First-principles data

a substitutional fluorine impurity (F_O) in low-density (5.24 g cm⁻³) amorphous InGaZnO4 (O site, d(O–Zn) = 1.99, 2.00 Å and d(O–In) = 2.05, 2.16 Å in the pristine structure) was studied in HSE06 (relaxed in HSE06) (remark: a learned potential made the glass; not checked against measurements; one site in one model; the ion has left its site, so it's more like an interstitial near a neutral vacancy), where its trap depth Ec − Et (1+/1-) equals -0.15 eV.

Within r2SCAN+rVV10, the band of the bend of OH bonded to Si (mixed with the Si-O stretch of OH bonded to Si; the 3rd highest in wavenumber of 3 such; 2 modes per cell) at the reacting site after the step O-H* + SiMe3Cl → O-SiMe3* + HCl on amorphous SiO2 with a surface OH density of 4.1 nm⁻² (1.5 nm² surface cell) (remark: such values missed their lab check in r2SCAN+rVV10; one small patch, and a learned potential made the glass; the product may have lower forms) is found to have a harmonic vibrational frequency of the band's lowest mode of 894 cm^-1, a highest harmonic frequency in the band of 925 cm^-1, a harmonic vibrational frequency for an electric field normal to the surface of 895 cm^-1 and a harmonic vibrational wavenumber for polarisation in the surface plane of 916 cm^-1.